DFT results

With ωB97M-V//ωB97X-D3(BJ), we obtain for gaseous RuS3 (name: ruthenium trisulfide) (remark: not checked against measurements) an ionization energy without geometry relaxation of 9.51 eV and a vertical electron affinity of 2.93 eV.
Calculations on the reaction [C5H7O2]* + MoO2Br2 → Br* + [C5H7O2]MoO2Br at a full inhibitor layer of acetylacetone (enol) (bound by Hacac + NH2* → C5H7O2* + NH3; 3.4 per nm²) on a-Si3N4 with 4.3 NH2/nm² and 4.3 NH/nm² (cell footprint 1.16 nm², gas pressure set to 10 Pa) with transition-state theory on rev-vdW-DF2//r2SCAN+rVV10 (remark: not checked against measurements; a higher saddle may lie on the way; its edge-sharing tetrahedra may be unusually reactive; one patch of a glass that a learned potential made; the slab has a lower form; with estimated vibrations) yield a log10 k_fwd (k_fwd in s⁻¹, adsorbed reactant) at 400 °C of -12.4.
With rev-vdW-DF2, we obtain for the elementary step CH3CH2CH2* + * → CH3CHCH2* + H* on Ru(10-11) (remark: not checked against measurements) a reaction energy relative to isolated adsorbed species, without coadsorbate interactions of -0.50 eV.
Calculations on Br atom elimination from VOBr upon gas-phase electron capture to leave the VO⁻ anion with B2GP-PLYP-D3(BJ)//ωB97X-D3(BJ) (remark: not checked against measurements; spin-contaminated) yield a thermodynamic threshold energy at 0 K of 2.89 eV.
With r2SCAN with HSE06 band edges, we obtain for a substitutional Bi impurity at the As site (BiAs) in CuAu-ordered AlAs2Ga (chemically ordered alloy, growth conditions giving the lowest formation energy, Δμ(Bi) = 0 eV, Δμ(As) = -0.85 eV with respect to elemental Bi and As) (remark: not checked against measurements) a defect formation energy of the 0 charge state for EF at the valence band edge of 0.67 eV and a defect formation energy with EF halfway between the VBM and CBM of 0.67 eV.
Calculations on the gas-phase reaction Sn(NH2)2(NMe2)2 → Sn(NH2)(NMe2)2 + NH2 with PBE0-D3(BJ) (remark: not checked against measurements) yield a BDE_298 of 277.0 kJ/mol and an entropy of reaction at 298 K and 1 bar of 166 J/(mol K).
With HSE06 on r2SCAN+rVV10 geometries, we obtain for Lu-doped wurtzite GaN with Lu on 33.3% of cation sites ((0001) thin film under +1% biaxial strain, one quasirandom Ga32Lu16N48 supercell) (remark: this method missed its lab check) a theoretical electronic band gap (counting any defect levels) of 3.1 eV.
Calculations on the 99 O atoms in amorphous InGaZnO_x (In/Ga/Zn molar ratio 1/2/1) (no defects, quench #2) with r2SCAN with semicore states (remark: such values missed their lab check; a learned potential made the glass) yield a mean absolute C_Q(¹⁷O) (all sites) of 4.20 MHz, a ¹⁷O QCC C_Q (mean magnitude over the 64 oxygen atoms coordinated to 3 metal centers) of 4.88 MHz and a ¹⁷O QCC C_Q (mean magnitude over the 35 oxygen atoms coordinated to 4 metal centers) of 2.97 MHz.
With r2SCAN+rVV10, we obtain for antipolar Pbca Hf0.5Zr0.5O2 co-doped with 6.25% Y and 6.25% Ga on the cation sublattice and charge-compensated by 3.12% vacancies on the O sublattice (zero stress, one Hf14Zr14Y2Ga2O62 special quasirandom structure (SQS)) an ECN of Ga of 5.3, an average length of bonds to Ga of 1.987 Å, an ECN of O of 3.3 and an average length of bonds to O of 2.126 Å.
Calculations on the reaction B-C + H2O → B-OH + H-C of one molecule with one B-C bond in a-SiBCN (8 at.% H, Si28B24N54C8H10 supercell) (one typical scissile bond (1.61 Å), attack at B bearing 2 N and 1 C, leaving-group C attached to 1 B and 3 Si at 102°, 110° and 132° to the scissile bond) with r2SCAN+rVV10 (remark: this method missed its lab check on reaction energies; the glass is a bond-switching model; this glass's gap and easiest reactions may be those of defects) yield an energy of the product minus that of the free molecule plus the empty glass of -1.05 eV.
With r2SCAN+rVV10, we obtain for AlN(0001), with NH2 on three in four of the top Al atoms and NH3 on the rest, after replacing 3.0 NH2 per nm² by F (1.00 nm² cell) (remark: the polar slab has an unscreened field) a ⟨q_Bader⟩ before modification, surface Al sites taking up 1 added F of 2.50 e, a q_Al from Bader analysis, averaged over surface Al with 1 bonded added F, after modification of 2.53 e, a pre-modification average Al–N back-bond distance (bonds that remain unbroken) at surface Al sites that bind 1 added F of 1.898 Å and a mean Al–N back-bond length after modification, intact back bonds of surface Al bonded to 1 added F of 1.880 Å.
Calculations on ZrO2 (polar orthorhombic, Pca2_1) co-doped with Y on 12.5% and Ce on 6.25% of cation sites, with charge-compensating vacancies on 3.12% of the O sublattice (fully relaxed, one Zr26Y4Ce2O62 special quasirandom structure (SQS), single-domain, x_1 along the long axis and x_3 along P, with P referenced to fluorite) with DFT (PBEsol) (remark: not checked against measurements; the polar phase is strongly distorted) yield a d33 of -0.7 pm/V, a d31 of 3.8 pm/V, a d32 of -2.2 pm/V, a d15 of 1.5 pm/V, a d24 of 17.5 pm/V and a d33,f (clamped film, along c) of -0.47 pm/V.
Calculations on the reaction [C5H14NSi]* + Mo(NtBu)2(NMe2)2 → NMe2* + [C5H14NSi]Mo(NtBu)2(NMe2)* (Mo(NtBu)2(NMe2)2 = bis(tert-butylimido)bis(dimethylamido)molybdenum) at a full inhibitor layer of (dimethylamino)trimethylsilane (bound by SiMe3(NMe2) → SiC5H14N* + ½ H2; 2.0 per nm²) on bare Mo(110) (1.54 nm² cell, gas at 10 Pa) with transition-state theory on r2SCAN+rVV10 (remark: not checked against measurements; the product can fall back, so it assumes a further step that takes 1 s; with estimated vibrations) yield a log10 of the net rate per site in s⁻¹ at 150 °C, ignoring competing reactions of -7.7, a log10 of the net rate per site in s⁻¹ at 250 °C, ignoring competing reactions of -9.7 and a log10 of the net rate per site in s⁻¹ at 350 °C, ignoring competing reactions of -11.2.
Calculations on the reaction Si-CH3 + H2O → Si-OH + CH4 of one molecule with one Si-CH3 bond in a-SiCN:H with 39 at.% H (modeled as Si36N22C28H54) (in the product state for a single 1.86 Å bond selected for its low transition-state energy, attacked Si coordinated by 3 N and 1 C, leaving C by 3 H and 1 Si at 109°, 112° and 113° to that bond) with r2SCAN+rVV10 (remark: the glass is a bond-switching model) yield a distance of the molecule's oxygen atom from the attacked silicon atom of 1.65 Å.
With r2SCAN+rVV10, we obtain for one Ta atom on free-standing pristine monolayer 1H-MoSe2 (remark: this method missed its lab check; the top is a crossing of two electronic states; the highest hop lies on one face, not in the crossing) a transition-state energy relative to the isolated atom, for passage through the sheet of -2.12 eV and an energy of the penetration transition state referenced to bulk Ta of 6.18 eV.
Calculations on the reaction Al-O + H2O → Al-OH + H-O of one molecule with one Al-O bond in amorphous Al2O3 (mean over 3 typical bonds) with r2SCAN on r2SCAN+rVV10 geometries (remark: barely checked against measurements; a learned potential made the glass; probably about 0.2 eV too low, to judge by coupled cluster on molecules; the search is unsure in glasses with a metal; many such bonds gave no path; at some sites the attacked bond doesn't fully break; at some sites it includes a lasting rearrangement of the glass; at some sites a higher saddle may lie on the way) yield a ΔE‡ (relative to the separated gas molecule and glass) of 2.17 eV.
Calculations on the As–Ba pair (neutral atoms, isolated) (lowest electronic state found, relative to the separated-atom limit) with scalar-relativistic CCSD(T) (remark: not checked against measurements) yield an interaction potential at an internuclear distance of 1.3 Å of 69.66 eV, an interaction potential at an internuclear distance of 1.4 Å of 47.47 eV, an interaction potential at an internuclear distance of 1.5 Å of 32.18 eV, an interaction potential at an internuclear distance of 1.8 Å of 9.540 eV, an interaction potential at an internuclear distance of 2 Å of 3.541 eV and an interaction potential at an internuclear distance of 2.2 Å of 0.611 eV.
With r2SCAN+rVV10, we obtain for the reaction [C2H3O2]* + Hf(MeCp)2Me2 → Me* + [C2H3O2]Hf(MeCp)2Me* (Hf(MeCp)2Me2 = dimethylbis(methylcyclopentadienyl)hafnium) at a full inhibitor layer of acetic acid (bound by AcOH + OH* → C2H3O2* + H2O; 6.7 per nm²), less one molecule per cell, on amorphous HfO2 with 6.7×10¹⁴ OH/cm² (simulation cell cross-section 1.19 nm²) (remark: not checked against measurements; one patch of a glass that a learned potential made) a transition-state energy relative to the separated reactants of 0.87 eV, an energy barrier with respect to the adsorbed state of 1.68 eV and a reaction energy before product desorption, relative to the separated reactants of 0.50 eV.
Calculations on an isolated pair of neutral H and Pb atoms (lowest electronic state found, relative to the separate atoms) with scalar-relativistic PBE0 (remark: not checked against measurements) yield an interaction potential at an internuclear distance of 0.07 Å of 8794.0 eV, an interaction potential at an internuclear distance of 0.1 Å of 5002.0 eV, an interaction potential at an internuclear distance of 0.125 Å of 3410.0 eV, an interaction potential at an internuclear distance of 0.15 Å of 2428.4 eV, an interaction potential at an internuclear distance of 0.2 Å of 1353.3 eV and an interaction potential at an internuclear distance of 0.25 Å of 837.7 eV.
Calculations on a SrRuO3/t-PbTiO3 (P4mm)/SrRuO3 (001) junction with SrO-terminated electrodes at zero bias (short circuit) (17 cation planes with TiO2 outermost, ε_biaxial = -3%, SrRuO3 (Pm-3m perovskite) strained to the film's in-plane cell, sharp-interface monodomain model) with TASK on r2SCAN+rVV10 geometries (remark: the same calculation in HSE06 missed its lab check; sensitive to spin; carriers spilled into the film in r2SCAN+rVV10, so barriers and fields reflect a pinned band edge, not the interface) yield an electron Schottky barrier height with polarization pointing away from the interface of 2.61 eV, an electron Schottky barrier height with polarization pointing toward the interface of -0.58 eV, a hole SBH at the interface on the tail side of the polarization vector of -0.07 eV and a p-type SBH (polarization into the interface) of 3.12 eV.
With transition-state theory on rev-vdW-DF2//r2SCAN+rVV10, we obtain for the etch step (*Si)SiCl3 → *SiCl + SiCl2(g) (SiCl2 leaving; once the site has reacted with 2 HCl) on Si(100)-(2×1), with one Cl on each dimer atom (1.18 nm² cell) (remark: r2SCAN+rVV10 missed its lab check on barriers; includes the strain of a crowded layer) a log10(k [s⁻¹]) of the activated step at 25 °C of -11.1, a log10(k [s⁻¹]) of the activated step at 250 °C of -0.7 and a log10(k [s⁻¹]) of the activated step at 600 °C of 4.8.
Calculations on the reaction Si-CH3 + HF → Si-F + CH4 of one molecule with one Si-CH3 bond in hydrogenated amorphous silicon carbide (SiC:H) with 42% H (modelled as Si40C44H60) (at one 1.86 Å bond picked as typical, with the attacked Si bonded to 4 C, and the leaving C to 3 H and 1 Si at angles of 107°, 113° and 114° to the bond) with r2SCAN on r2SCAN+rVV10 geometries (remark: not checked against measurements; the glass is a bond-switching model) yield an E(pre-reaction complex) − E(empty glass) − E(free molecule) of 0.05 eV.
With r2SCAN+rVV10, we obtain for adsorption structure of HCl on bare, non-hydroxylated α-MoO3(010) (intact molecule, surface coverage 0.77 nm^-2) a Bader net charge on the adsorbed molecule or its fragments of 0.02 e and a vacuum level shift ΔE_vac due to adsorption of 0.02 eV.
With scalar-relativistic r2SCAN, we obtain for the Kr–Lu pair (neutral atoms, isolated) (lowest state identified, spin-unrestricted SCF) a difference between the numbers of majority- and minority-spin electrons at 3.75 Å of 1.
With rev-vdW-DF2//r2SCAN+rVV10, we obtain for pyridine adsorbed on fluorinated wurtzite ZnO(10-10), with 11.9 F per nm² (intact molecule, surface coverage 0.75 nm^-2) (remark: not checked against measurements; the surface is metastable, as it has a lower form; a bond of the surface opens) an adsorption energy E_ads (negative = exothermic) of -1.46 eV.
Calculations on the aqueous oxidation of the Si-Ge bond of SiH2(OH)-GeH3 (a cluster model of SiGe) by HO2⁻ (3 further explicit waters, etchant at 1 mol/L, multistep oxidation) with r2SCAN-D4/SMD//B3LYP-D4 (remark: this method missed its lab check; ωB97M-V's barriers for Ge and SiGe are far above those from measured etch rates) yield a Gibbs free energy of activation ΔG‡ at 25 °C for the greatest climb from the reactants or any previously reached minimum of 37.4 kJ/mol and a lg(k/s⁻¹) per bond from Eyring theory at 25 °C and c(etchant) = 1 mol/L of 6.2.
With RPBE, we obtain for a Rh vacancy defect (VRh) in cubic rhodium silicide (P2_13, no. 198) (remark: the same calculation in r2SCAN missed its lab check on diffusion in compounds) a diffusion energy barrier of 2.55 eV and an activation energy for diffusion (formation + migration), stoichiometric crystal at 300 °C of 3.57 eV.
Calculations on vacancy-assisted Cu migration in hexagonal AlNTi2 (P6_3/mmc, no. 194) (substituting for Al, as a complex with a vacant Al site) with optB86b-vdW on r2SCAN geometries (remark: the same calculation in r2SCAN missed its lab check) yield a Q at fixed vacancy concentration of 0.81 eV.
Calculations on wurtzite AlN alloyed with Sr and Ti at 12.5% and 12.5% of the cation sites, respectively (zero stress, one Al36Sr6Ti6N48 special quasirandom structure (SQS)) with r2SCAN+rVV10 yield a crystal density of 3.656 g cm⁻³, an effective frequency of polar phonons polarized perpendicular to c of 564 1/cm and an effective frequency of polar phonons polarized along c of 521 1/cm.
Calculations on gaseous IrOI (name: iodooxoiridium) with ωB97M-V//ωB97X-D3(BJ) (remark: a ground state's spin is unsure; spin-contaminated) yield a multiplicity of the electronic ground state of 1.
With B2GP-PLYP-D3(BJ)//ωB97X-D3(BJ), we obtain for the gas-phase dissociative ionization e⁻ + CH3CHFCH3 → CH3CFCH3⁺ + H + 2 e⁻ (parent molecule: 2-fluoropropane) (remark: this method's mean absolute error is over its lab check's limit) a thermodynamic threshold energy at 0 K of 11.13 eV.
Calculations on a regular Al-O bond near the interface of Al2O3 on GaN(0001) (1.6 Å into the amorphous Al2O3 from interface 1, the Ga face, (0001), of GaN against Al2O3, total charge 0, reaction: among the atoms of Al-O + HF, a step that breaks O-Al, Al-O and O-Al and forms Ga-O, O-Al, O-Al, O-Al, Al-O and Al-F) with DFT (r2SCAN) (remark: one path at one site in one model; not checked against measurements) yield an EFS − EIS of -0.22 eV.